DFT results

compound  space group  case  functional  electron affinity χ [eV]
NbSe₂Cl₂  P1̄  ultrathin sheet, 2 ML  rev-vdW-DF2  4.42